{"compound": "ZrNiAs", "space_group": "Cmcm", "system": "+1.6% equibiaxial strain in (001), other strain components zero", "method": "TASK", "density of states within about 0.2 eV of the Fermi energy [states/eV per atom]": 0.725}
{"compound": "B2 TiIr", "system": "at 4 GPa", "method": "DFT (LDA)", "density of states within about 0.2 eV of the Fermi energy [states/eV per atom]": 1.712}